Calculated properties

When Co on Ga's site in beta-Ga2O3 [C2/m] (on the Ga site with 6 O neighbours at a mean 2.00 Å, net spin 1 μB at charge +1 and 0 μB at charge 0) is calculated with HISS (remark: the spin is unsure; this method missed its lab check), the (0/+1) donor level above the valence band is 1.14 eV and the (0/+1) donor level below the conduction band is 4.25 eV. When an interstitial As atom (As_i) in zinc-blende gallium monophosphide [#216] is calculated with DD-RSH-CAM (remark: a lower state may be missing; the guest may have taken a host atom's site; this method missed its lab check), the (0/+1) donor level above the valence band is 0.79 eV and the (0/+1) donor level below the conduction band is 1.53 eV. When an O substitutional on P (O_P) in ordered In0.5Al0.5P [#115] is calculated with HSE06 (remark: this method missed its lab check), the (−1/+1) transition level above the valence band is 1.10 eV and the (−1/+1) transition level below the conduction band is 1.17 eV. We ran HISS on a vanadium substitutional on Hf in zircon-type hafnium(IV) silicate (net spin moment: 2 μB for charge -1, 3 μB for charge -2) (remark: this method missed its lab check) and found that its (−2/−1) double acceptor level above the valence band is 5.63 eV and its (−2/−1) double acceptor level below the conduction band is 2.58 eV. We ran HSE06 on Rh on Sb's site in orthorhombic Sb2Se3 [Pnma] (on the 4c site with 5 Se neighbours at a mean 2.84 Å) (remark: less sure for a partly filled d or f shell; a charge may not be stable) and found that its (−4/−1) transition level above the valence band is 1.27 eV and its (−4/−1) transition level below the conduction band is 0.17 eV. We ran HSE06 on an interstitial Mg atom (Mg_i) in ordered Ga0.25Al0.75P [#215] (ordered alloy) (remark: a lower state may be missing; this method missed its lab check) and found that its (0/+2) transition level above the valence band is 1.80 eV and its (0/+2) transition level below the conduction band is 0.51 eV. We ran DD-r2SCAN on a W–H defect pair (W_Hf–H_i) in ordered Hf0.5Zr0.5O2 [#7] (total spin moment of 1 μB in the -2 charge state and 0 μB in the -3 charge state, with a metastable structure in the -2 charge state) and found that its (−3/−2) triple acceptor level above the valence band is 5.27 eV and its (−3/−2) triple acceptor level below the conduction band is 1.06 eV. When an interstitial W atom (W_i) in silicon carbodiimide nitride [#41] is calculated with DD-RSH-CAM (remark: a lower state may be missing; spin-orbit coupling matters here, and is left out; less sure for a partly filled d or f shell; the carriers may be the host's own; a charge may not be stable; this method missed its lab check), the (+3/+4) transition level above the valence band is 0.80 eV, the (+3/+4) transition level below the conduction band is 6.66 eV, the (+2/+3) triple donor level above the valence band is 1.30 eV, the (+2/+3) triple donor level below the conduction band is 6.16 eV, the (−3/−1) transition level above the valence band is 6.18 eV and the (−3/−1) transition level below the conduction band is 1.28 eV. When a Ca–Li defect pair (Ca_Ga–Li_i) in α-gallium mononitride (energetically preferred configuration in each charge state) is calculated with r²SCAN (remark: one charge would lose its carrier to a band; not checked against measurements), the (0/+1) donor level above the valence band is -0.04 eV, the pressure coefficient of ε(+1/0) − E_V is 7 meV/GPa and the pressure dependence of the (+1/0) level depth below E_C, d(E_C − E_T)/dP is 29 meV/GPa. When a Ge–vacancy defect pair (Ge_Al–V_Al) in α-aluminum(III) oxide [#167] (energetically preferred configuration in each charge state) is calculated with DD-r2SCAN (remark: the spin is unsure; not checked against measurements), the (−1/0) acceptor level above the valence band is 2.44 eV, the pressure coefficient of ε(0/-1) − E_V is 0 meV/GPa and the pressure dependence of the (0/-1) level depth below E_C, d(E_C − E_T)/dP is 50 meV/GPa. When a Ti–H defect pair (Ti_Hf–H_i) in monoclinic hafnium(IV) oxide (total spin moment of 0 μB in the -1 charge state and 1 μB in the -2 charge state, with a metastable structure in the -1 charge state) is calculated with DD-r2SCAN (remark: one charge is never the lowest (negative U); the pair isn't bound at some charges), the (−2/−1) double acceptor level above the valence band is 4.22 eV and the (−2/−1) double acceptor level below the conduction band is 2.36 eV. We ran G0W0 from r2SCAN + r2SCAN relaxation energies on Ce on In's site in InAl7N8 [Cm] (an ordered alloy) (remark: less sure for a partly filled d or f shell; the host's gap may be too narrow; a doubtful quasiparticle; not converged with the cell's size; not checked against measurements) and found that its (0/+1) donor level above the valence band is 2.95 eV. We ran r2SCAN+rVV10 on Mg adatom on free-standing monolayer 2H-MoTe2 (remark: such values missed their lab check) and found that its (0/+1) donor level above the valence band is 0.58 eV, its (0/+1) donor level below the conduction band is 0.59 eV and its ε(+1/0) vs. vacuum is -4.50 eV. When an Al substitutional on Sb (Al_Sb) in stibnite diantimony trisulfide (Wyckoff 4c, CN = 5 (S), d_avg = 2.70 Å) is calculated with DD-RSH-CAM (remark: a charge may not be stable; a lower state may be missing), the (−2/0) transition level above the valence band is 1.55 eV and the (−2/0) transition level below the conduction band is 0.26 eV. When an Ag substitutional on Mo (Ag_Mo) in 2H-molybdenum(IV) selenide is calculated with HSE06 (remark: less sure for a partly filled d or f shell; a charge may not be stable), the (−2/−1) double acceptor level above the valence band is 1.15 eV and the (−2/−1) double acceptor level below the conduction band is 0.26 eV. When an Ir substitutional on La (Ir_La) in hexagonal lanthanum sesquioxide [#164] is calculated with DD-RSH-CAM (remark: spin-orbit coupling matters here, and is left out; less sure for a partly filled d or f shell; r2SCAN misplaces the host's 4f levels; the host's gap may be too wide), the (−4/−2) transition level above the valence band is 4.80 eV and the (−4/−2) transition level below the conduction band is 1.43 eV. When a defect pair of a P substitutional on Si and a vanadium substitutional on Si in 4H-carborundum (energetically preferred configuration in each charge state) is calculated with HSE06 (remark: not checked against measurements), the (0/+1) donor level above the valence band is 1.51 eV, the pressure coefficient of ε(+1/0) − E_V is 14 meV/GPa and the pressure dependence of the (+1/0) level depth below E_C, d(E_C − E_T)/dP is -12 meV/GPa. We ran DD-r2SCAN on As on Si's site next to interstitial Ni in diamond cubic Si [Fd-3m] (net spin 0 μB at charge +1 and 1 μB at charge 0) (remark: the pair isn't bound at some charges; depends on the cell's size) and found that its (0/+1) donor level above the valence band is 1.05 eV and its (0/+1) donor level below the conduction band is 0.10 eV. When Co substituting for Zr in free-standing monolayer 1T-ZrS2 is calculated with r2SCAN+rVV10 + spin-orbit coupling (remark: such values missed their lab check), the (−1/0) acceptor level above the valence band is 0.44 eV, the (−1/0) acceptor level below the conduction band is 1.05 eV, the ε(0/-1) vs. vacuum is -6.32 eV, the (−2/−1) double acceptor level above the valence band is 1.46 eV, the (−2/−1) double acceptor level below the conduction band is 0.03 eV and the ε(-1/-2) vs. vacuum is -5.30 eV. We ran DD-RSH-CAM on an interstitial C atom (C_i) in ordered Ga0.875Al0.125As [#216] (ordered alloy) (remark: a lower state may be missing; spin-orbit coupling matters here, and is left out; a charge may not be stable; this method missed its lab check) and found that its (−2/−1) double acceptor level above the valence band is 1.61 eV and its (−2/−1) double acceptor level below the conduction band is 0.10 eV. We ran r2SCAN with HSE06 band edges on an Ir substitutional on Zn (Ir_Zn) in ordered inverse spinel dizinc stannate [#91] (substitutional site 4a, coordination number 6 with O ligands, mean bond length at the site 2.13 Å) (remark: spin-orbit coupling matters here, and is left out; less sure for a partly filled d or f shell; an unsure finite-size correction; the host's gap may be too narrow) and found that its (+2/+3) triple donor level above the valence band is 0.58 eV and its (+2/+3) triple donor level below the conduction band is 2.69 eV. We ran dielectric-dependent range-separated hybrid r2SCAN on Si substituting for Se in free-standing monolayer 1T-ZrSe2 (remark: one charge is never the lowest in HSE06 (negative U); a charge is only barely stable; such values missed their lab check) and found that its (−2/−1) double acceptor level above the valence band is 1.34 eV, its (−2/−1) double acceptor level below the conduction band is 0.48 eV and its ε(-1/-2) vs. vacuum is -5.16 eV. We ran r²SCAN on a Ge–Zn defect pair (Ge_Al–Zn_Al) in wurtzite aluminium nitride (energetically preferred configuration in each charge state) (remark: the pair may not be bound; not checked against measurements) and found that its (−2/0) transition level above the valence band is 4.56 eV, its pressure coefficient of ε(0/-2) − E_V is 29 meV/GPa and its pressure dependence of the (0/-2) level depth below E_C, d(E_C − E_T)/dP is 13 meV/GPa. When Sr on Nb's site in B-Nb2O5 [C2/c] is calculated with r2SCAN with HSE06 band edges (remark: the host's gap is unsure; the carriers probably lie mostly on the host's atoms), the (+1/+3) transition level above the valence band is 1.11 eV, the (+1/+3) transition level below the conduction band is 2.95 eV, the (−3/−1) transition level above the valence band is 1.90 eV and the (−3/−1) transition level below the conduction band is 2.16 eV. When P on O's site in rhombohedral YOF [R-3m] is calculated with HSE06 (remark: an unsure finite-size correction; the host's gap may be too narrow; not checked against measurements), the (+5/+7) transition level above the valence band is 2.65 eV and the (+5/+7) transition level below the conduction band is 3.99 eV. We ran HSE06 on r2SCAN geometries on interstitial Co in a-SiOₓ with stoichiometry parameter x = 1.5 (average of the lowest-energy sites of the cells) (remark: not checked against measurements; the glass is a bond-switching model; this method may prefer other sites) and found that its (+1/+2) double donor level above the valence band is 0.09 eV and its (0/+1) donor level above the valence band is 1.69 eV. When a Si substitutional on O (Si_O) in B4 zinc monoxide is calculated with r2SCAN with HSE06 band edges (remark: an unsure finite-size correction; the host's gap may be too narrow; the carriers probably lie mostly on the host's atoms), the (+4/+6) transition level above the valence band is 0.43 eV and the (+4/+6) transition level below the conduction band is 2.12 eV. We ran DD-RSH-CAM on a Pt substitutional on Sc (Pt_Sc) in ordered Sc0.125Al0.875N [#8] (ordered alloy) (remark: spin-orbit coupling matters here, and is left out; less sure for a partly filled d or f shell) and found that its (−2/−1) double acceptor level above the valence band is 4.29 eV, its (−2/−1) double acceptor level below the conduction band is 1.72 eV, its (−3/−2) triple acceptor level above the valence band is 4.87 eV and its (−3/−2) triple acceptor level below the conduction band is 1.13 eV. Experiment gives InP (F-43m) a defect level above the valence band of 0.73 eV (for Rh, single acceptor, substitutional on cation site, hole trap, approximate, deep level transient spectroscopy). We ran HSE06 on a Rh substitutional on In (Rh_In) in ZB indium monophosphide (energetically preferred configuration in each charge state) (remark: the spin is unsure) and found that its (−1/0) acceptor level above the valence band is 0.79 eV, its pressure coefficient of ε(0/-1) − E_V is 15 meV/GPa and its pressure dependence of the (0/-1) level depth below E_C, d(E_C − E_T)/dP is 74 meV/GPa. We ran DD-RSH-CAM on a Pt substitutional on Pb (Pt_Pb) in tetragonal lead(II) titanate (remark: spin-orbit coupling matters here, and is left out; less sure for a partly filled d or f shell) and found that its (0/+1) donor level above the valence band is 0.42 eV and its (0/+1) donor level below the conduction band is 3.44 eV. We ran HSE06 on Co on Zn's site in MgZnO2 [Pmc21] (an ordered alloy) (remark: less sure for a partly filled d or f shell; the host's gap may be too narrow; this method missed its lab check) and found that its (0/+1) donor level above the valence band is 1.57 eV and its (0/+1) donor level below the conduction band is 2.30 eV. We ran r2SCAN with HSE06 band edges on an interstitial Cl atom (Cl_i) in polar orthorhombic zirconium(IV) oxide (remark: a lower state may be missing; the guest may have taken a host atom's site; the carriers may be the host's own; a charge may not be stable; the host's gap may be too narrow; the carriers probably lie mostly on the host's atoms) and found that its (−3/−2) triple acceptor level above the valence band is 5.19 eV and its (−3/−2) triple acceptor level below the conduction band is 0.31 eV.